Simulation summary

1. monoclinic Ag₂HgGeSeS₃ [Cm, monoclinic]: DFT (r2SCAN) enthalpy of formation -0.3 eV per atom
2. orthorhombic Be₃WN₄ [Pmn2₁, orthorhombic], Hᵢ: the study of a defect in HSE06 (with r²SCAN+rVV10's lattice and size correction) Hi donor depth below the CBM, calculated with the HSE06 hybrid functional 0.78 eV, HSE06 defect acceptor level above the VBM 3.97 eV, distance of the deepest charge transition level from the closer band edge, calculated with HSE06 0.78 eV, formation energy of interstitial H⁺ at the valence band maximum (HSE06, relative to H₂ gas) -1.11 eV